Computed values

Compound  Symmetry  System  measured  Method  Remark  Result
WCo2Al  P4/mmm  on the lattice of NbCo2Al  -  PBE  -  ⟨dNN⟩ 2.536 angstrom; average distance from the W site to its 12 nearest neighbors 2.701 angstrom
SrAl₂TiO₆  I4̄2m, tetragonal  -  -  HSEsol  -  calculated band gap 2.85 eV
titanium dioxide (TiO₂)  Pnma, orthorhombic  -4.5% biaxial strain in the (001) plane  unstrained TiO2 (anatase, I41/amd): smallest direct gap 3.5 eV  PBEsol  -  calculated smallest valence-to-conduction band gap at the same k-point 3.011 eV
KBiZr2O6  C2/m  -0.75% biaxial strain in the (010) plane  -  PBE  -  average electron effective mass 1.37 m0
In₂GeSiO₇  Cm, monoclinic  +2.4% biaxial strain in the (010) plane  -  SCAN  doubtful  directionally averaged hole effective mass (harmonic mean) 2.574 m0
Au₃Ag₃Sn₂  Amm2, orthorhombic  -  -  MACE-MPA-0 (machine-learned potential)  -  lowest zone-center optical phonon frequency (negative if imaginary) 31.40 cm⁻¹
HfGe₄SiN₈  C2/m, monoclinic  -1.5% uniaxial strain along [001]  -  HSE06@PBE  -  calculated band gap 2.25 eV
Al6P4SbAs  Cm  -  -  GFN1-xTB (tight binding)  without LO-TO splitting  highest phonon wavenumber at q = 0 (without LO–TO splitting) 418 cm⁻¹
beta-tin nitride  -  -  Sn3N4 (γ, spinel, Fd-3m): band gap 1.55 eV  LDA  -  calculated band gap 0.24 eV
HfZr₂TiSi₄  Pm, monoclinic  -2% biaxial strain in the (001) plane  -  r2SCAN  -  E_strained − E_unstrained 14.62 meV/atom; average of the two in-plane principal stresses (tension taken as positive) -7.162 GPa
In₃Te₂S  I4/mmm, tetragonal  at 1.5 GPa  -  PBEsol  -  V/N 26.2 Å3/atom
RuCo₃GeSi₃  R3, rhombohedral  +0.8% uniaxial strain along [11-20]  -  PET-OMat-S (machine-learned potential)  -  E_strained − E_unstrained 0.554 meV/atom; σ_uniaxial (tensile > 0) 1.855 GPa